[PBEsol] Cd4ZnSe2Te3 [Imm2], neutral Cd vacancy (site 4 of 4), 30-atom cell (remark: doubtful: the moment doesn't fit the electron count, so bands are partly filled on this k-mesh): M_tot per cell = 0.736 μB, largest local spin magnetic moment μ_spin = 0.128 μB